{"formula": "bcc Li (111)/trigonal MgO2H2 (0001) junction", "xc": "r2SCAN+rVV10", "remark": "this method failed a lab check: work of separation", "work per unit area to separate the interface into two free surfaces [J/m2]": 0.57}
{"formula": "orthorhombic YSi (010)/tetragonal Ca3BN3 (100) junction", "xc": "r2SCAN+rVV10", "remark": "this method failed a lab check: work of separation", "work per unit area to separate the interface into two free surfaces [J/m2]": 1.20}
{"formula": "cubic La2O3 (110)/perovskite YScO3 (001) junction", "xc": "r2SCAN+rVV10", "work per unit area to separate the interface into two free surfaces [J/m2]": 1.76, "shortest interatomic distance across the interface [Å]": 2.11, "potential step due to the interface dipole [eV]": -1.71}
{"formula": "trigonal V6C5 (0001)/cubic YPd3 (111) junction", "xc": "r2SCAN+rVV10", "work per unit area to separate the interface into two free surfaces [J/m2]": 4.06, "shortest interatomic distance across the interface [Å]": 2.07, "contact potential difference [eV]": 1.38}
{"formula": "Cr(110) on NaTaO3(001) (orthorhombic perovskite structure)", "xc": "r2SCAN+rVV10", "remark": "this method failed a lab check: a work of adhesion's change between two substrates", "reversible work per unit area to separate the interface into two free surfaces [J/m2]": 1.88, "interfacial work of adhesion (bounded above by 2γ of the metal) [J/m2]": 1.88, "Young–Dupré contact angle [°]": 114}
{"formula": "P6222 NbSi2(10-11) on Pnma Nb2C(100)", "xc": "r2SCAN+rVV10", "work per unit area to separate the interface into two free surfaces [J/m2]": 4.17, "shortest interatomic distance across the interface [Å]": 1.96, "contact potential difference [eV]": 1.59}
{"formula": "β′-TaRu (110)/trigonal Pd3P2S8 (0001) junction", "xc": "r2SCAN+rVV10", "remark": "this method failed a lab check: work of separation", "work per unit area to separate the interface into two free surfaces [J/m2]": 2.59}
{"formula": "I41/a HfGeO4(001) on P-421m BaS3(001)", "xc": "r2SCAN+rVV10", "work per unit area to separate the interface into two free surfaces [J/m2]": 0.51, "shortest interatomic distance across the interface [Å]": 2.59, "potential step due to the interface dipole [eV]": 0.02}
{"formula": "rhombohedral Y2C (0001)/trigonal SrSb2O6 (11-20) junction", "xc": "r2SCAN+rVV10", "remark": "this method failed a lab check: work of separation", "work per unit area to separate the interface into two free surfaces [J/m2]": 4.52}
{"formula": "orthorhombic TiGe2 (111)/tetragonal HgCdTe2 (100) [zincblende (110)] junction", "xc": "r2SCAN+rVV10", "remark": "this method failed a lab check: work of separation", "work per unit area to separate the interface into two free surfaces [J/m2]": 0.61}
{"formula": "Pm-3m YZn(110) on I41/amd SrCu2O2(100)", "xc": "r2SCAN+rVV10", "remark": "this method failed a lab check: work of separation", "work per unit area to separate the interface into two free surfaces [J/m2]": 1.87}
{"formula": "I4/mmm TaNi2(110) on Fm-3m Rh(111)", "xc": "r2SCAN+rVV10", "work per unit area to separate the interface into two free surfaces [J/m2]": 5.84, "shortest interatomic distance across the interface [Å]": 2.56, "contact potential difference [eV]": -0.44}
{"formula": "B2 YAg (110)/cubic SnF3 (110) junction", "xc": "r2SCAN+rVV10", "remark": "this method failed a lab check: work of separation", "work per unit area to separate the interface into two free surfaces [J/m2]": 2.76}
{"formula": "cubic Co2MnSi (111)/fcc Ni (111) junction", "xc": "r2SCAN+rVV10", "work per unit area to separate the interface into two free surfaces [J/m2]": 4.31, "shortest interatomic distance across the interface [Å]": 2.21, "contact potential difference [eV]": -1.43}
{"formula": "interface between Pt (111) and rutile-type IrO2 (101)", "xc": "r2SCAN+rVV10", "reversible work per unit area to separate the interface into two free surfaces [J/m2]": 2.34, "interfacial work of adhesion (bounded above by 2γ of the metal) [J/m2]": 2.34, "Young–Dupré contact angle [°]": 83, "separation between the metal and substrate slabs [Å]": 1.82}
{"formula": "hexagonal MoTe2 (0001)/tetragonal NiF2 (100) junction", "xc": "r2SCAN+rVV10", "work per unit area to separate the interface into two free surfaces [J/m2]": 0.30, "shortest interatomic distance across the interface [Å]": 3.26, "potential step due to the interface dipole [eV]": -0.43}